Calculated properties

Calculations on SnSiGe$_4$N$_8$ in #6 with HSE06 yield a bulk modulus K of 167 GPa.
Calculations on ordered HfIn$_{0.5}$Ga$_{0.5}$ in #38 with PBEsol yield a bulk modulus K of 116 GPa.
Calculations on RhCuAl in #164 with SevenNet-0 (machine-learned potential) (remark: doubtful: the cell is unstable against strain in DFT) yield a bulk modulus K of 166 GPa.
With PBEsol, we obtain for TiTa2Mn3 in P4/mmm a bulk modulus K of 234 GPa.